HSE gives a substitutional B atom in diamond (C) (defect charge of -1) a distance from B to C (the 4 nearest C) of 1.57 Å and a stretching force constant between B and C (the 4 nearest C) of 17.2 eV/Å². r²SCAN gives a B interstitial defect in beta-SiC (defect charge of +3) a distance from B to C (the 4 nearest C) of 1.74 Å, a stretching force constant between B and C (the 4 nearest C) of 1.8 eV/Å², a distance from B to Si (the 6 nearest Si) of 2.31 Å and a stretching force constant between B and Si (the 6 nearest Si) of 5.4 eV/Å².